InSc2Si in Amm2 | r2SCAN | ρ × λ (worst axis): 35.2 ×10⁻¹⁶ Ω m²
C9H10Cl2CuN2 in P-1 | r2SCAN+rVV10 | occupation n_2p per N atom: 3.6 | N 2p-band center vs. VBM (occupied states): -5.00 eV | occupation n_1s per H atom: 0.7 | H 1s-band center vs. VBM (occupied states): -5.86 eV | occupation n_3d per Cu atom: 9.3 | Cu 3d-band center vs. VBM (occupied states): -2.05 eV
BiAu6Ag in P4/mmm | r2SCAN | ρ × λ (worst axis): 14.5 ×10⁻¹⁶ Ω m²
MgCm2IrO6 in P2_1/c | r2SCAN | EFG V_zz (Mg): 0.63 ×10²¹ V/m² | Mg-site field-gradient asymmetry parameter: 0.25 | unsigned quadrupole coupling constant (QCC) of Mg: 3.02 MHz | frequency of the uppermost Mg NQR line: 0.895 MHz
Ba2PtH6 in Cmce | r2SCAN | second-order elastic constant C44: 29.1 GPa | second-order elastic constant C55: 24.3 GPa | second-order elastic constant C66: 24.2 GPa
La5Ag in Cm | r2SCAN | plasma frequency: 2.43 eV | v_F,rms: 2.61 ×10⁵ m/s | figure of merit ρ_0λ: 23.6 ×10⁻¹⁶ Ω m² | min. plasma freq.: 2.17 eV | ħω_p (max): 2.59 eV | product of resistivity and electron mean free path along the most favourable axis: 21.1 ×10⁻¹⁶ Ω m²
Na8Sb2S in C2/m | r2SCAN+rVV10 | electron effective mass: 0.16 m₀
C14H13ClN2PdS in P-1 | r2SCAN+rVV10 | E_form: -0.01 eV per atom